Compound & Symmetry & Theory & Result \\
\hline
FePtB & Fmmm, #69 & LDA & electronic DOS in a window of about ±0.2 eV centered on the Fermi energy 0.757 states/eV per atom; spin polarization near the Fermi level -35.64 %; highest spin moment of any atom 2.192 μB \\
Rb2CaH4 & I4/mmm, #139 & rVV10 & m_h* (harmonic average over directions) 1.412 m0 \\